compound; system; functional; principal ¹³C hyperfine value (smallest in size) [MHz]; principal ¹³C hyperfine value (middle in size) [MHz]; principal ¹³C hyperfine value (largest in size) [MHz]; core-polarization part of the isotropic ¹³C hyperfine coupling [MHz]
4H-SiC; substitutional Sc on the Si site (Sc_Si), 4H polytype, charge 0, spin 1/2, on the quasi-cubic site of Si, about Cs symmetry, nucleus: C with 4 Si at 1.87 to 1.89 Å, 2.95 Å from the atom with the most spin, mean of 2 alike; HSE06 hybrid DFT; 0.74; 0.98; 7.30; -1.97